Ti substituting for Zr in MgZrAu6 [C2/m] (1 in 4) was studied in GGA-PBEsol, where its DOS near E<sub>F</sub> (about ±0.4 eV) equals 0.386 states/eV per atom.
A neutral Sr self-interstitial in Sr<sub>2</sub>IrPt<sub>3</sub>Ge<sub>4</sub> [P-4m2, #115] (30-atom cell) was studied in r²SCAN, where its DOS near E<sub>F</sub> (about ±0.4 eV) equals 0.375 states/eV per atom.